compound, space group, system, theory, remark, result
Nb2SnVS8, Pmm2, -, rVV10, doubtful, spin polarisation near the Fermi level -17.43 %
Hf2Mn3Fe, R-3m, +1.5% biaxial strain in the (10-10) plane, DFT (PBEsol), -, "spin polarisation near the Fermi level 5.71 %; largest spin moment on one atom 1.538 μB; energy relative to the unstrained cell 5.666 meV/atom; mean in-plane stress, positive in tension 4.297 GPa"
DyCu2Pb2, I4/mmm, -, DFT (PBEsol), -, spin polarisation near the Fermi level -82.01 %; largest spin moment on one atom 4.472 μB
Pt₄NiHg, P4/mmm, -, MGGAC, doubtful, spin polarisation near the Fermi level -29.20 %
Sc₃CoPt₂, P4/mmm, +1.5% (001) biaxial strain, DFT-LDA, doubtful, spin polarisation near the Fermi level -3.86 %; largest spin moment on one atom 0.190 μB
Ru₃CoAgAl₄, Fmm2, "+3.6% biaxial strain parallel to (001), zero out-of-plane strain", DFT (PBEsol), -, "spin polarisation near the Fermi level -41.71 %; largest spin moment on one atom 1.788 μB; energy relative to the unstrained cell 39.29 meV/atom; mean in-plane stress, positive in tension 11.82 GPa"
Eu2MgZnAl6, C222, "+3% biaxial strain in the (100) plane, other dimensions held", r2SCAN meta-GGA, -, "spin polarisation near the Fermi level 51.48 %; largest spin moment on one atom 6.919 μB; energy relative to the unstrained cell 16.77 meV/atom; mean in-plane stress, positive in tension 3.901 GPa"
LaY₂Co₄Ga₂, C2/m, -, r2SCAN meta-GGA, -, spin polarisation near the Fermi level -21.75 %; largest spin moment on one atom 1.513 μB
RbCuAlF6, P312, -, MS-B86bl, -, spin polarisation near the Fermi level -100 %; largest spin moment on one atom 0.774 μB
Gd3S2F4, I4/mmm, -, DFT (PBEsol), -, spin polarisation near the Fermi level -97.82 %; largest spin moment on one atom 6.760 μB
Pd₃Co₂In₂, C2/m, -, DFT (PBEsol), -, spin polarisation near the Fermi level -51.35 %; largest spin moment on one atom 1.540 μB
HfTiV2Pd12, I4/mmm, -, r2SCAN meta-GGA, "doubtful: the average over energy may be far from the value at the Fermi level itself, and can even change the other way", spin polarisation near the Fermi level 62.55 %